First-principles data

At the r2SCAN meta-GGA level, an O atom (bonded to 2 In, 1 Ga and 1 Zn at 1.93 to 2.39 Å) in low-density a-InGaZnO4 model with ρ = 5.24 g·cm⁻³ (defect-free quenched configuration #7) (remark: such values missed their lab check; a learned potential made the glass) shows a quadrupole coupling C_Q of ¹⁷O of 2.39 MHz and a field-gradient asymmetry η of 0.56.